Calculated properties

compound	case	functional	remark	result
c-Si	Te–vacancy pair, charge +1, spin 1/2, about Cs symmetry, nucleus: Te with 3 Si at 2.59 to 2.60 Å, part of the defect, 3.74 Å from the atom with the most spin	PBEsol on HSE06 geometries	-	Voronoi spin population of the atom 0.012 electrons
the reaction MoH2* + H* → MoH* + H2* on Mo(321)	-	optB88-vdW//rev-vdW-DF2	this method puts whole depositions too far uphill	reaction energy with each species adsorbed separately 0.95 eV